According to rev-vdW-DF2, an ordered monolayer of the carboxylic acid C9H18O2 (R-COOH → RCOO* + ½ H2, R = octyl) on (0001) face of bare cobalt (grafting density 4.76 molecules/nm², 1 per simulation cell) (remark: this kind of calculation missed its lab check; such tilts were far too large) has a tail tilt angle θ from the surface normal of 35 °. At the rev-vdW-DF2 level, an ordered monolayer of the carboxylic acid C11H5F17O2 (R-COOH → RCOO* + ½ H2, R = 1H,1H,2H,2H-perfluorodecyl) on bare Cu(111) (2.6 molecules per nm², 1 per cell) (remark: this kind of calculation missed its lab check; such tilts were far too large) shows a tail tilt angle θ from the surface normal of 50 °. According to rev-vdW-DF2, an ordered monolayer of the thiol C12H23F3S (R-SH → RS* + H*, R = 12,12,12-trifluorododecyl, H* on a surface anion) on bare α-Al2O3(0001) (2.56 molecules per nm², 1 per cell) (remark: this kind of calculation missed its lab check; such tilts were far too large) has a tail tilt angle θ from the surface normal of 61 °. According to rev-vdW-DF2, an ordered monolayer of the sulfonic acid C8H18O3S (R-SO3H → RSO3* + H*, R = octyl, H* on a surface anion) on WO₃(001) (monoclinic, clean surface) (grafting density 1.84 molecules/nm², 1 per simulation cell) (remark: this kind of calculation missed its lab check; such tilts were far too large; protons moved, so the layer isn't quite the equation's product) has a tail tilt angle θ from the surface normal of 65 °. At the rev-vdW-DF2 level, an ordered monolayer of the thiol C11H24S (R-SH → RS* + ½ H2, R = undecyl) on (110) face of bare tungsten (grafting density 3.54 molecules/nm², 1 per simulation cell) (remark: this kind of calculation missed its lab check; such tilts were far too large) shows a tail tilt angle θ from the surface normal of 51 °. According to rev-vdW-DF2, an ordered monolayer of the alkyne C12H5F17 (R-C≡CH → RCC* + ½ H2, R = 1H,1H,2H,2H-perfluorodecyl) on (110) face of bare molybdenum (grafting density 2.86 molecules/nm², 1 per simulation cell) (remark: this kind of calculation missed its lab check; such tilts were far too large) has a tail tilt angle θ from the surface normal of 47 °.